DFT (PBEsol) run on UO3 [P212121], (100) surface, 13.0 Å film finished: E_surf = 0.71 J/m2
DFT (r2SCAN) run on Mo1 Ru6 W1(0001) surface [P-3m1], 8.6 Å film finished: E_surf = 2.64 J/m2
DFT (r2SCAN) run on Al1 Bi1 O3 [Pcca] finished: volume per atom = 13.3 Å³ per atom
r²SCAN+SOC run on Ir3 Ru1(10-11) surface [P63/mmc], 9.6 Å film finished: average DOS within approximately ±0.2 eV of the Fermi level = 1.164 states/eV per atom
DFT (PBEsol) run on Co1 Mo1 Ta1 Ti1 [F-43m] (remark: without LO-TO splitting) finished: maximum zone-center phonon frequency (no LO-TO splitting) = 259 1/cm
DFT (PBEsol) run on W3Fe4Ga [Pmmm] (remark: doubtful) finished: bulk modulus B = 253 GPa
DFT (r2SCAN) run on As2 Ga3 In1 N2(010) surface [Cm], 3.6 Å film finished: electron affinity = 3.34 eV
DFT (r2SCAN) run on Hg1 Te5 Zn4 [I-4m2], tellurium-site bismuth (Bi_{Te}) (site 1 of 3), 1 in 25 finished: a-axis length = 4.382 Å, c = 31.15 Å, mean distance between the dopant and its 4 nearest neighbours = 2.655 Å, per-atom volume change ΔV/V0 = 0.232 %